First-principles data

[r²SCAN+rVV10] film of cubic RuAl(100) on orthorhombic PbCl2(001), fit 4 (remark: this method failed a lab check: work of separation): work of separation = 1.42 J/m²
[r²SCAN+rVV10] film of orthorhombic ZrGeTe4(010) on cubic CdTe(110): work of separation = 0.155 J/m², shortest distance across = 3.50 Å, interface dipole = 0.0982 eV
[r²SCAN+rVV10] film of rhombohedral Bi2Se3(0001) on tetragonal TlInTe2(100), fit 2: work of separation = 0.221 J/m², shortest distance across = 3.54 Å, interface dipole = 0.0470 eV
[r²SCAN+rVV10] film of cubic Rh(100) on hexagonal InGaO3(11-20) (remark: this method failed a lab check: work of separation): work of separation = 2.09 J/m²
[r²SCAN+rVV10] film of tetragonal Hg2GeSe4(001) on cubic GaAs(100): work of separation = 1.03 J/m², shortest distance across = 2.50 Å, interface dipole = -0.614 eV
[r²SCAN+rVV10] Fm-3m CaTe(100) on Fd-3m Si(110), fit 3: work of separation = 0.685 J/m², shortest distance across = 2.67 Å, interface dipole = -1.64 eV
[r²SCAN+rVV10] film of cubic NbIr3(100) on hexagonal WC(10-10): work of separation = 5.54 J/m², shortest distance across = 2.00 Å, contact potential = -0.418 eV
[r²SCAN+rVV10] film of trigonal AlPO4(10-10) on tetragonal Bi2MgO6(101): work of separation = 1.10 J/m², shortest distance across = 1.75 Å, interface dipole = -0.751 eV
[r²SCAN+rVV10] film of cubic SrN2O6(100) on cubic RuS2(100): work of separation = 0.599 J/m², shortest distance across = 2.19 Å, interface dipole = 0.555 eV
[r²SCAN+rVV10] film of cubic Au(111) on orthorhombic Ru5Si3(010): work of separation = 3.02 J/m², shortest distance across = 2.45 Å, contact potential = 0.560 eV
[r²SCAN+rVV10] film of cubic ZnS(110) on orthorhombic OsAs2(010): work of separation = 1.30 J/m², shortest distance across = 2.43 Å, interface dipole = 0.123 eV
[r²SCAN+rVV10] film of tetragonal BaWO4(001) on monoclinic La2Si2O7(001): work of separation = 1.05 J/m², shortest distance across = 2.17 Å, interface dipole = 0.481 eV
[r²SCAN+rVV10] F-43m AlAs(100) on Cmce LaOS(201), fit 2: work of separation = 1.63 J/m², shortest distance across = 1.75 Å, interface dipole = 2.11 eV
[r²SCAN+rVV10] film of cubic Pt(111) on cubic Ag(111): work of separation = 3.06 J/m², shortest distance across = 2.65 Å, contact potential = 1.35 eV
[r²SCAN+rVV10] film of cubic Ca(111) on tetragonal HfSiO4(100) (remark: this method failed a lab check: work of separation): work of separation = 1.37 J/m²
[r²SCAN+rVV10] film of orthorhombic Co2Si(100) on orthorhombic Gd3GaO6(110) (remark: this method failed a lab check: work of separation): work of separation = 1.89 J/m²
[r²SCAN+rVV10] film of orthorhombic Au2O3(010) on monoclinic SrBi2O4(100): work of separation = 1.15 J/m², shortest distance across = 2.01 Å, interface dipole = 2.79 eV
[r²SCAN+rVV10] film of tetragonal ZnCN2(110) on rhombohedral Ba2BiSbO6(10-14): work of separation = 0.592 J/m², shortest distance across = 1.93 Å, interface dipole = 0.367 eV
[r²SCAN+rVV10] film of tetragonal InGaAs2(100) [zincblende (110)] on tetragonal CsAuCl3(112): work of separation = 0.848 J/m², shortest distance across = 2.24 Å, interface dipole = -0.359 eV
[r²SCAN+rVV10] film of cubic CsPbF3(110) on tetragonal Ca4Sb2O(001), fit 2: work of separation = 0.648 J/m², shortest distance across = 2.19 Å, interface dipole = -1.10 eV
[r²SCAN+rVV10] film of monoclinic NbTe2(20-1) on orthorhombic Ca2Ge(001) (remark: this method failed a lab check: work of separation): work of separation = 1.01 J/m²
[r²SCAN+rVV10] Cmc21 Sr2Nb2O7(010) on Pnma SrZrO3(010), fit 2: work of separation = 1.17 J/m², shortest distance across = 2.26 Å, interface dipole = 0.0490 eV
[r²SCAN+rVV10] film of hexagonal Zn(0001) on hexagonal BN(0001), fit 2 (remark: this method failed a lab check: work of separation): work of separation = 0.441 J/m²
[r²SCAN+rVV10] film of orthorhombic BaAu2P4(011) on hexagonal WSe2(0001): work of separation = 0.344 J/m², shortest distance across = 3.09 Å, interface dipole = 0.468 eV